Relaxed structures from a DFT study of the reaction GeCl3* → GeCl2* + Cl* (decomposition of an adsorbed fragment; the group's Cl moves to a surface Si atom that is two bonds from its site, and its Ge atom bonds to a surface Ge atom that is two bonds from its site) at the two atoms of one dimer (Si-GeCl3 and Si-Cl) on otherwise clean Si0.5Ge0.5(001)-2×1, strained to the lattice of Si (−2.0%)

They can include metastable forms and reference structures, such as a clean host or a free molecule. Learned potentials proposed many of the starting structures, and made any amorphous part.

A slab (Cl4Ge56H32Si57), relaxed in r2SCAN+rVV10 with the first 64 atoms held:
149
Lattice="15.3748 0 0 0 15.3748 0 0 0 25" pbc="T T F"
H 1.922 0.803 6.033
H 5.766 0.766 6
H 9.609 0.803 6.033
H 13.453 0.766 6
H 1.922 3.04 6.033
H 9.609 3.04 6.033
H 5.766 3.078 6
H 13.453 3.078 6
H 1.922 4.647 6.033
H 5.766 4.647 6.033
H 9.609 4.61 6
H 13.453 4.61 6
H 1.922 6.884 6.033
H 5.766 6.884 6.033
H 9.609 6.921 6
H 13.453 6.921 6
H 1.922 8.453 6
H 5.766 8.453 6
H 9.609 8.453 6
H 13.453 8.491 6.033
H 13.453 10.728 6.033
H 1.922 10.765 6
H 5.766 10.765 6
H 9.609 10.765 6
H 1.922 12.335 6.033
H 5.766 12.335 6.033
H 9.609 12.297 6
H 13.453 12.335 6.033
H 1.922 14.571 6.033
H 5.766 14.571 6.033
H 9.609 14.609 6
H 13.453 14.571 6.033
Si 1.922 1.922 7.018
Ge 5.766 1.922 7.018
Si 9.609 1.922 7.018
Ge 13.453 1.922 7.018
Si 1.922 5.766 7.018
Si 5.766 5.766 7.018
Ge 9.609 5.766 7.018
Ge 13.453 5.766 7.018
Ge 1.922 9.609 7.018
Ge 5.766 9.609 7.018
Ge 9.609 9.609 7.018
Si 13.453 9.609 7.018
Si 1.922 13.453 7.018
Si 5.766 13.453 7.018
Ge 9.609 13.453 7.018
Si 13.453 13.453 7.018
Si 0 1.922 8.424
Ge 3.844 1.922 8.424
Si 7.687 1.922 8.424
Ge 11.531 1.922 8.424
Ge 0 5.766 8.424
Si 3.844 5.766 8.424
Ge 7.687 5.766 8.424
Ge 11.531 5.766 8.424
Ge 0 9.609 8.424
Si 3.844 9.609 8.424
Si 7.687 9.609 8.424
Si 11.531 9.609 8.424
Ge 0 13.453 8.424
Ge 3.844 13.453 8.424
Si 7.687 13.453 8.424
Si 11.531 13.453 8.424
Si 7.668 0.003 9.801
Si 15.317 0.029 9.81
Ge 7.669 3.814 9.833
Si 11.617 3.833 9.811
Ge 15.341 3.812 9.84
Si 3.888 3.86 9.78
Ge 3.824 7.694 9.807
Ge 7.666 7.717 9.845
Ge 11.56 7.732 9.827
Si 15.363 7.688 9.815
Ge 3.882 11.5 9.844
Si 7.694 11.525 9.783
Si 11.537 11.524 9.794
Si 15.364 11.533 9.819
Ge 3.837 0.001 9.879
Ge 11.521 15.35 9.876
Si 1.846 0.024 11.145
Ge 1.981 3.811 11.147
Ge 9.683 3.768 11.129
Si 1.877 7.711 11.144
Si 9.625 7.761 11.147
Si 1.905 11.509 11.123
Si 9.602 11.511 11.127
Si 9.537 0.001 11.205
Si 13.459 0.007 11.29
Ge 5.731 3.821 11.305
Si 13.45 3.819 11.294
Ge 5.721 7.713 11.319
Ge 13.494 7.717 11.298
Ge 5.838 11.518 11.321
Ge 13.457 11.543 11.274
Ge 5.791 15.372 11.336
Ge 9.749 5.786 12.388
Si 1.908 1.889 12.52
Ge 1.951 5.784 12.54
Si 1.901 9.623 12.47
Si 9.562 9.625 12.536
Ge 1.9 13.446 12.498
Si 9.538 13.416 12.476
Si 9.529 1.913 12.589
Si 13.439 1.917 12.681
Ge 13.549 5.742 12.738
Ge 5.725 5.768 12.749
Si 13.5 9.632 12.735
Si 13.503 13.485 12.699
Ge 5.783 13.44 12.833
Ge 5.718 1.922 12.85
Ge 5.751 9.601 12.85
Ge 7.867 5.796 13.831
Ge 0.03 1.857 14.042
Ge 11.463 2.003 14.048
Si 0.102 9.531 14.01
Ge 11.465 9.595 13.996
Si 3.663 9.693 14.041
Ge 11.462 13.402 13.952
Si 3.665 1.988 14.08
Ge 11.524 5.767 14.053
Si 0.121 5.912 14.113
Si 7.796 9.576 14.136
Si 3.733 13.266 14.09
Si 7.834 13.506 14.085
Si 0.043 13.566 14.076
Ge 7.757 1.863 14.238
Ge 3.785 5.625 14.235
Si 0.952 3.882 14.836
Si 2.804 7.68 14.824
Si 0.942 11.556 14.782
Ge 2.841 15.3 14.891
Ge 10.456 15.37 14.911
Si 10.834 3.901 15.312
Si 8.464 7.587 15.279
Si 10.853 7.681 15.251
Si 8.352 11.548 15.276
Ge 10.807 11.516 15.336
Ge 8.402 4.005 15.391
Si 0.574 7.754 15.536
Si 8.192 15.291 15.632
Ge 3.211 11.475 15.673
Ge 0.458 15.367 15.698
Ge 3.202 3.731 15.756
Ge 7.847 5.912 17.005
Cl 5.673 6.043 17.247
Cl 11.627 7.744 17.171
Cl 7.555 11.548 17.189
Cl 8.641 5.965 19.022
